Computed values

- HgLiPO₄ (space group P4̄2₁m), free holes: r2SCAN+SOC thermoelectric power (TEP) at room temperature with doping of 1e+18 per cubic centimetre 714 μV/K, thermoelectric power (TEP) at room temperature with doping of 1e+19 per cubic centimetre 516 μV/K, thermoelectric power (TEP) at room temperature with doping of 1e+20 per cubic centimetre 320 μV/K, thermoelectric power (TEP) at room temperature with doping of 1e+21 per cubic centimetre 135 μV/K
- Ag2InGaS4 (space group I-4), electrons: r2SCAN+SOC thermoelectric power (TEP) at room temperature with doping of 1e+18 per cubic centimetre -264 μV/K, thermoelectric power (TEP) at room temperature with doping of 1e+19 per cubic centimetre -101 μV/K, thermoelectric power (TEP) at room temperature with doping of 1e+20 per cubic centimetre -28 μV/K
- Ga₃InO₆ (space group Cm), electron transport: HSE06+SOC thermoelectric power (TEP) at room temperature with doping of 1e+18 per cubic centimetre -324 μV/K, thermoelectric power (TEP) at room temperature with doping of 1e+19 per cubic centimetre -144 μV/K, thermoelectric power (TEP) at room temperature with doping of 1e+20 per cubic centimetre -38 μV/K
- Ga₆Sr₅O₁₄ (space group P2₁/c), free holes: r2SCAN+SOC (remark: The holes are so heavy that they may hop rather than move in bands, which the calculation assumes) thermoelectric power (TEP) at room temperature with doping of 1e+18 per cubic centimetre 738 μV/K, thermoelectric power (TEP) at room temperature with doping of 1e+19 per cubic centimetre 540 μV/K, thermoelectric power (TEP) at room temperature with doping of 1e+20 per cubic centimetre 341 μV/K, thermoelectric power (TEP) at room temperature with doping of 1e+21 per cubic centimetre 138 μV/K
- AlRbF₄ (space group P4/mbm), electron transport: r2SCAN+SOC thermoelectric power (TEP) at room temperature with doping of 1e+18 per cubic centimetre -405 μV/K, thermoelectric power (TEP) at room temperature with doping of 1e+19 per cubic centimetre -214 μV/K, thermoelectric power (TEP) at room temperature with doping of 1e+20 per cubic centimetre -68 μV/K
- BaInBF₆ (space group P1), free holes: r2SCAN+SOC (remark: The holes are so heavy that they may hop rather than move in bands, which the calculation assumes) thermoelectric power (TEP) at room temperature with doping of 1e+18 per cubic centimetre 724 μV/K, thermoelectric power (TEP) at room temperature with doping of 1e+19 per cubic centimetre 526 μV/K, thermoelectric power (TEP) at room temperature with doping of 1e+20 per cubic centimetre 328 μV/K, thermoelectric power (TEP) at room temperature with doping of 1e+21 per cubic centimetre 137 μV/K
- InCuS₂ (space group Pna2₁), electron transport: r2SCAN+SOC (remark: The undoped crystal's own electrons and holes change the coefficient by 10 μV/K or more up to 10¹⁸ per cm³ at 600 K and up to 10¹⁹ at 900 K, and the second set's often at heavier doping and lower temperature too. Those values hang on the gap, and on giving electrons and holes the same relaxation time. r2SCAN usually makes a gap too narrow. HSE06 gives these bands a gap of 1.21 eV) thermoelectric power (TEP) at room temperature with doping of 1e+18 per cubic centimetre -200 μV/K, thermoelectric power (TEP) at room temperature with doping of 1e+19 per cubic centimetre -70 μV/K, thermoelectric power (TEP) at room temperature with doping of 1e+20 per cubic centimetre -24 μV/K
- LiH₃As₂O₇ (space group C2/m), free holes: r2SCAN+SOC (remark: The holes are so heavy that they may hop rather than move in bands, which the calculation assumes) thermoelectric power (TEP) at room temperature with doping of 1e+18 per cubic centimetre 782 μV/K, thermoelectric power (TEP) at room temperature with doping of 1e+19 per cubic centimetre 583 μV/K, thermoelectric power (TEP) at room temperature with doping of 1e+20 per cubic centimetre 385 μV/K, thermoelectric power (TEP) at room temperature with doping of 1e+21 per cubic centimetre 188 μV/K
- SbS₂ (space group C2/m), free holes: HSE06+SOC thermoelectric power (TEP) at room temperature with doping of 1e+18 per cubic centimetre 496 μV/K, thermoelectric power (TEP) at room temperature with doping of 1e+19 per cubic centimetre 302 μV/K, thermoelectric power (TEP) at room temperature with doping of 1e+20 per cubic centimetre 132 μV/K, thermoelectric power (TEP) at room temperature with doping of 1e+21 per cubic centimetre 57 μV/K
- MgCaSrAs₂ (space group Cmc2₁), electron transport: HSE06+SOC thermoelectric power (TEP) at room temperature with doping of 1e+18 per cubic centimetre -388 μV/K, thermoelectric power (TEP) at room temperature with doping of 1e+19 per cubic centimetre -198 μV/K, thermoelectric power (TEP) at room temperature with doping of 1e+20 per cubic centimetre -62 μV/K
- C₁₆H₂₂CdN₄O₈ (space group P1̄), electron transport: r2SCAN+SOC thermoelectric power (TEP) at room temperature with doping of 1e+18 per cubic centimetre -642 μV/K, thermoelectric power (TEP) at room temperature with doping of 1e+19 per cubic centimetre -444 μV/K, thermoelectric power (TEP) at room temperature with doping of 1e+20 per cubic centimetre -248 μV/K, thermoelectric power (TEP) at room temperature with doping of 1e+21 per cubic centimetre -58 μV/K
- Ga₂Ru (space group Fddd), electron transport: r2SCAN+SOC (remark: The undoped crystal's own electrons and holes change the coefficient by 10 μV/K or more up to 10¹⁸ per cm³ at 300 K, up to 10²⁰ at 600 K and up to 10²⁰ at 900 K, and the second set's often at heavier doping and lower temperature too. Those values, of which some even have their sign reversed, hang on the gap, and on giving electrons and holes the same relaxation time. HSE06 gives these bands a gap of 0.59 eV) thermoelectric power (TEP) at room temperature with doping of 1e+18 per cubic centimetre -505 μV/K, thermoelectric power (TEP) at room temperature with doping of 1e+19 per cubic centimetre -463 μV/K, thermoelectric power (TEP) at room temperature with doping of 1e+20 per cubic centimetre -270 μV/K, thermoelectric power (TEP) at room temperature with doping of 1e+21 per cubic centimetre -104 μV/K